compound	space group	case	method	remark	result
the gas-phase dissociation MoH(CO)3 → Mo(CO)3 + H	-	-	ωB97M-V//ωB97X-D3(BJ)	not checked against measurements	dissociation energy at 0 K 1.86 eV
iridium	Fm3̄m, cubic	unsupported (100) film with a thickness of 1.16 nm, made, 6 atomic layers, 300 K, current along [001]	RPBE on rescaled r2SCAN geometries	not checked against measurements	ballistic Landauer conductance per unit width at μ − E_F = -0.2 eV 26.6 G₀/nm; ballistic Landauer conductance per unit width at μ − E_F = -0.1 eV 26.6 G₀/nm; ballistic Landauer conductance per unit width at μ − E_F = +0.1 eV 24.4 G₀/nm; ballistic Landauer conductance per unit width at μ − E_F = +0.2 eV 24.7 G₀/nm
one Co atom on a free-standing graphene membrane with a F-terminated nanopore made by removing one six-membered ring, with 6 rim atoms bearing one F each	-	-	RPBE on r2SCAN+rVV10 geometries	the same calculation in r2SCAN+rVV10 missed its lab check; a lower state that displaces an atom of the sheet isn't counted	E_ads at the most favorable site, referenced to the isolated atom, positive for binding 0.53 eV; energy of the most strongly bound site measured from the adatom state on the pristine sheet -0.39 eV
Pca21-phase ZrO₂ with tin on 3.12% of its cation sites and charge-uncompensated vacancies on 3.12% of its O sites	-	stress-free, one quasi-random Zr31SnO62 cell, uniform polarization reversal with oxygen crossing the cation planes, through Pbcm	HSE06 on r2SCAN+rVV10 geometries	-	calculated VBM–CBM gap (at the transition state) 2.26 eV
amorphous Si3N4 with 4.3 NH2 and 4.3 NH per nm²	-	reaction [C2H3O2]* + Ti(NMe2)4 → NMe2* + [C2H3O2]Ti(NMe2)3 (Ti(NMe2)4 = tetrakis(dimethylamido)titanium) at a full inhibitor layer of acetic acid (bound by AcOH + NH2* → C2H3O2* + NH3; 4.3 per nm²), less one molecule per cell,, 1.16 nm² cell, gas at 10 Pa	transition-state theory on HSE06-D3(BJ)//r2SCAN+rVV10	not checked against measurements; its edge-sharing tetrahedra may be unusually reactive; one patch of a glass that a learned potential made; the slab has a lower form; with estimated vibrations	log10 of the net turnover frequency in s⁻¹ at 150 °C, neglecting competing reactions -31.2; log10 of the net turnover frequency in s⁻¹ at 250 °C, neglecting competing reactions -26.1; log10 of the net turnover frequency in s⁻¹ at 350 °C, neglecting competing reactions -22.5
amorphous SiO2 with 4.1 OH per nm²	-	tricarbonyl(2,3-dimethylbutadiene)ruthenium adsorbed on a full inhibitor layer of bis(dimethylamino)dimethylsilane (bound by SiMe2(NMe2)2 + H* → SiC4H12N* + C2H7N; 2.1 per nm²), 1.45 nm² cell	transition-state theory on ωB97M-V//r2SCAN+rVV10	not checked against measurements; one patch of a glass that a learned potential made; the slab has a lower form; with estimated vibrations	Arrhenius activation energy of molecular desorption at 250 °C 0.70 eV; log10 of the molecular desorption rate constant in s⁻¹ at 150 °C 10.1; log10 of the molecular desorption rate constant in s⁻¹ at 250 °C 11.7; log10 of the molecular desorption rate constant in s⁻¹ at 350 °C 12.8
Ni₃Ga	Pm3̄m, cubic	glide on (111) with slip vector 1/6[112̄], between atomic planes 2.04 Å apart	DFT-r2SCAN	not checked against measurements	unstable stacking fault energy γ_usf with relaxation only normal to the slip plane 247 mJ/m²; u_max/u_slip on the γ-line, with relaxation only perpendicular to the slip plane 0.55; maximum restoring stress, relaxation along the plane normal only 4.85 GPa; generalized stacking fault energy (GSFE) at the end of the slip path, relaxed only normal to the fault plane 217 mJ/m²
bare W(110) surface	-	aniline adsorbed, 1.13 nm² cell	r2SCAN+rVV10	-	supercell dipole moment change due to adsorption, positive when the positive end points to the vacuum 0.80 e Å; adsorption-induced work function change -1.30 eV; ZPE correction to the adsorption energy -0.07 eV; entropy change upon adsorption within the harmonic approximation, T = 250 °C, p = 1 bar -217 J/(mol K)
amorphous InGaO_x (In/Ga = 1/1)	-	O atom (bonded to 1 In and 2 Ga; 3.16 Å from the defect) at an O vacancy (charge 0; the missing O was bonded to 2 In and 1 Ga; nearest metals In at 1.8 Å, In at 2.3 Å, Ga at 3.0 Å, Ga at 3.1 Å and Ga at 3.3 Å)	DFT-r2SCAN	not checked against measurements; a learned potential made the glass; with the core hole its sign may differ	initial-state O 1s core-level binding energy shift relative to the O average in the defect-free film 0.43 eV; defect-induced initial-state shift in the O 1s binding energy of the same atom -0.10 eV
non-crystalline In–Ga–Zn oxide with [In]:[Ga]:[Zn] = 2:1:3	-	In atom (bonded to 6 O at 2.11 to 2.46 Å), defect-free, quenched sample 1	r2SCAN with semicore states	such values missed their lab check, which had only other elements; a learned potential made the glass	¹¹⁵In NQCC (C_Q) -147 MHz
reactant complex of the gas-phase abstraction Ru(EtCp)2 + H → Ru(cyclo[C(CHCH3)CHCHCHCH])(EtCp) + H2	-	doublet	PBE0-D3(BJ)//ωB97X-D3(BJ)	not checked against measurements	relative enthalpy at 298 K (vs. separated reactants) -1.4 kJ mol⁻¹
the aqueous cleavage of the Si-F bond of Si(OH)3-F by H3PO4	-	3 further explicit waters, etchant at 1 mol/L, associative path	r2SCAN-D4/SMD//B3LYP-D4	this method missed its lab check; the change with temperature is unreliable	log10(k_Eyring/s⁻¹) per bond at 80 °C with 1 mol/L etchant 2.5; log10(k_Eyring/s⁻¹) per bond at 160 °C with 1 mol/L etchant 2.3